Formula & Symmetry & Method & Remark & Bulk modulus K [GPa] \\
\hline
Sn$_{2}$Mg & R-3m, #166 & PET-OMAD-S (machine-learned potential) & - & 39 \\
K2BaMo2O8 & R-3m & MACE-MPA-0+D3(BJ) (machine-learned potential) & - & 35 \\
ordered InP$_{0.75}$Sb$_{0.25}$ & R3m, #160 & rev-vdW-DF2 & - & 52 \\
Ni$_{3}$ZrB & Pm-3m, #221 & GAM & - & 189 \\
ordered Rb$_{0.4}$Li$_{0.6}$I & C2/m, #12 & PBEsol & - & 13 \\
Ti$_{2}$Hf$_{2}$O & P-3m1, #164 & HISS & - & 156 \\
Na$_{2}$SiN$_{2}$ & C2/m, #12 & GAM & - & 36 \\
Li$_{2}$GeTe$_{3}$ & Imm2, #44 & PET-OMat-S (machine-learned potential) & doubtful: the cell is unstable against strain in DFT & 22 \\
MgAs$_{2}$O$_{6}$ & P-31m, #162 & LDA & - & 155 \\
TaLuS$_{4}$ & C2/c, #15 & PBEsol & - & 85 \\
HfTi$_{5}$CN$_{5}$ & P3m1, #156 & SevenNet-0 (machine-learned potential) & - & 280 \\
Au$_{2}$PtBa$_{3}$As$_{3}$ & R32, #155 & PBEsol & - & 64 \\
PbRh$_{5}$CoMo & Pmmm, #47 & PET-OMat-S (machine-learned potential) & - & 190 \\
SnAgNa$_{2}$ & F-43m, #216 & PET-OMAD-S (machine-learned potential) & - & 36 \\
ordered Hf$_{2}$Zr$_{0.5}$Ti$_{0.5}$N$_{2}$ & P2/m, #10 & PBEsol & - & 210 \\
HgPtNbLi & F-43m, #216 & LDA & - & 175 \\
AuPtRhSc & Pmmm, #47 & PET-MAD-S 1.6 (machine-learned potential) & - & 171 \\
Rb$_{3}$TeO$_{3}$F$_{3}$ & R3, #146 & SevenNet-l3i5 (machine-learned potential) & - & 30 \\
Ga$_{2}$AlAu$_{3}$Se$_{6}$ & C2/m, #12 & PBEsol & - & 64 \\
AlPtLaSi$_{2}$ & I4mm, #107 & PBEsol & - & 117 \\
ZnCo$_{4}$Nb$_{3}$ & R-3m, #166 & PBEsol & - & 204 \\
CaGa2SiN4 & I-42m & PBEsol & - & 152 \\
strontium hexafluorotitanate (SrTiF$_{6}$) & R-3m, #166 & PBEsol+U & - & 63 \\
BaPt4Cd & F-43m & HSE06 & - & 136 \\
Al$_{4}$Cu$_{2}$Ag & I4/mmm, #139 & MACE-MPA-0 (machine-learned potential) & - & 88 \\
ZrCaP$_{2}$ & R-3m, #166 & PBEsol & - & 87 \\
V$_{3}$HfP$_{2}$ & I4mm, #107 & MACE-MPA-0 (machine-learned potential) & - & 148 \\
CdCa$_{2}$TeO$_{6}$ & R3, #146 & PBEsol & - & 114 \\
tantalum diarsenide (TaAs$_{2}$) & C2/m, #12 & r2SCAN & - & 144 \\
AlLaAgIn & F-43m & PBEsol & - & 68 \\
ordered Cd$_{0.2}$Zn$_{0.8}$Te & R3m, #160 & SevenNet-l3i5 (machine-learned potential) & - & 42 \\
PtPd$_{5}$Fe$_{2}$ & I4/mmm, #139 & PBEsol & - & 210 \\